DFT results

compound & symmetry & functional & remark & energy of mixing ΔE$_{mix}$ (reference states: Li$_2$TlAlSe$_4$ and Li$_2$TlAlS$_4$, both in space group I$\bar{4}$) [meV per atom] \\
\hline
Al$_2$Tl$_2$Li$_4$Se$_3$S$_5$ & P1 & DFT-r2SCAN & doubtful: it includes the strain energy of another functional's geometry & 3.520 \\